Computed values

DFT-r2SCAN gives a rhenium-for-tantalum substitution (Re_Ta) in TaN in P-6m2 a Bader charge of Re of 0.95 e, a magnetic moment of Re of 0 μB, a relaxation volume of -2.3 Å³ and a shortest Re-N distance of 2.21 Å.

DFT-r2SCAN gives vacancy-mediated rhenium diffusion in Ti2AlC in P63/mmc (on Al's site, paired with a vacancy of Al) a Bader charge of Re (in the lowest state) of -2.66 e, a magnetic moment of Re (in the lowest state) of 0 μB, a relaxation volume (in the lowest state) of -5.5 Å³, a shortest Re-Al distance (in the lowest state) of 2.72 Å and a shortest Re-Ti distance (in the lowest state) of 2.73 Å.